Simulation summary

DFT (PBE) run on tetragonal CaMnSi(100) surface (P4/nmm), 7.9 Å film finished: work function Φ = 3.30 eV
DFT (PBEsol) run on PbS, sheet finished: unit cell dimension a = 4.170 angstrom, mean nearest-neighbour (NN) spacing = 2.665 angstrom, out-of-plane distance between the outermost atoms = 2.797 angstrom, average distance between S and its 5 nearest neighbours = 2.894 angstrom
DFT-LDA run on rhombohedral MgS2 (R-3m) (remark: doubtful: it includes the strain energy of another functional's geometry) finished: E_f = -1.03 eV atom⁻¹
DFT-LDA run on monoclinic Ga3Se2S (Cm), nanosheet, 1 layer finished: ionization potential = 6.02 eV